DFT results

Crystal, Symmetry, System, Method, Result
rhombohedral K3Ca12Bi4Se3Br9, No. 155, substitutional Na on the Ca site (Na_Ca), "the study of a defect (r2SCAN, along one configuration coordinate)", HR factor of the defect 30.2; width of the acceptor-related luminescence band at room temperature 0.38 eV
rock salt zinc monoxide, -, substitutional N on the O site (N_O), "the study of a defect (r2SCAN, along one configuration coordinate)", HR factor of the defect 11.3; width of the acceptor-related luminescence band at room temperature 0.40 eV
tetragonal In2TeS4, No. 87, substitutional Cd on the In site (Cd_In), "the study of a defect (r2SCAN+rVV10, along one configuration coordinate)", HR factor of the defect 26.5; width of the acceptor-related luminescence band at room temperature 0.43 eV
orthorhombic nitryl hexafluoroantimonate, No. 65, substitutional Si on the N site (Si_N), "the study of a defect (r2SCAN+rVV10, along one configuration coordinate)", HR factor of the defect 23.7; width of the acceptor-related luminescence band at room temperature 0.70 eV
tetragonal Rb2AsI5, No. 107, substitutional Te on the I site (Te_I), "the study of a defect (r2SCAN+rVV10, along one configuration coordinate)", HR factor of the defect 31.0
monoclinic Cu7GaAl6O14, No. 12, substitutional N on the O site (N_O), "the study of a defect (r2SCAN, along one configuration coordinate)", HR factor of the defect 2.4; width of the acceptor-related luminescence band at room temperature 0.32 eV
orthorhombic sodium aluminum iodide, No. 62, substitutional Te on the I site (Te_I), "the study of a defect (r2SCAN+rVV10, along one configuration coordinate)", HR factor of the defect 48.8
orthorhombic AgInGeS4, No. 33, substitutional Ga on the Ge site (Ga_Ge), "the study of a defect (r2SCAN, along one configuration coordinate)", HR factor of the defect 8.2; width of the acceptor-related luminescence band at room temperature 0.28 eV